Calculated properties

Task: estimate the PBEsol with the coupling to phonons result for RuRhAs2 in Pmn21.
Answer: Sommerfeld coefficient γ 3.59 mJ/(mol K²)

Task: estimate the PBEsol with the coupling to phonons result for orthorhombic SrAcTl<sub>2</sub> in Amm2.
Answer: Sommerfeld coefficient γ 13.40 mJ/(mol K²)

Q: What does PBEsol with the coupling to phonons give for trigonal Ti<sub>2</sub>Mo in P-3m1?
A: The Sommerfeld coefficient γ is 16.00 mJ/(mol K²).

Q: What does PBEsol with the coupling to phonons give for tetragonal LaRuGeO in P4/nmm?
A: The Sommerfeld coefficient γ is 6.78 mJ/(mol K²).

Task: estimate the PBEsol with the coupling to phonons result for tetragonal SrGeN in P4/nmm.
Answer: Sommerfeld coefficient γ 2.32 mJ/(mol K²)

Q: What does PBEsol with the coupling to phonons give for CaCuH3 in Pm-3m?
A: The Sommerfeld coefficient γ is 0.57 mJ/(mol K²).

Q: What does PBEsol with the coupling to phonons give for AcIrIn5 in P4/mmm?
A: The Sommerfeld coefficient γ is 7.32 mJ/(mol K²).

Task: estimate the PBEsol with the coupling to phonons result for CsCl-type ScCd.
Answer: Sommerfeld coefficient γ 5.61 mJ/(mol K²)

Q: What does PBEsol with the coupling to phonons give for orthorhombic TiIrSi in Pnma?
A: The Sommerfeld coefficient γ is 10.45 mJ/(mol K²).

Q: What does PBEsol with the coupling to phonons give for cubic BiNiTe in P2<sub>1</sub>3?
A: The Sommerfeld coefficient γ is 4.91 mJ/(mol K²).

Q: What does PBEsol with the coupling to phonons give for CaCuSi in P-6m2?
A: The Sommerfeld coefficient γ is 5.27 mJ/(mol K²).

Q: What does PBEsol with the coupling to phonons give for cubic Zr<sub>6</sub>AuBi in Pm-3?
A: The Sommerfeld coefficient γ is 16.94 mJ/(mol K²).